Calculated properties

uncovered (111) face of rhodium, surface Rh atom (bonded to 9 Rh, and to Cl and Mo of the adsorbate; 0.1 Å above the adsorbate-free surface's top heavy atom) beside reacted MoOCl4 (split into Cl2MoO (on Rh) and 2 × Cl (on Rh)), at a coverage of 1.01/nm²
functional: PBEsol ΔSCF on r2SCAN+rVV10 geometries
remark: its lab check passed, but had no case like this; other products may be lower
EB(Rh 3d5/2) (EF = 0, calibrated to one experimental line): 307.08 eV
XPS chemical shift of Rh 3d5/2 from the substrate component: -0.13 eV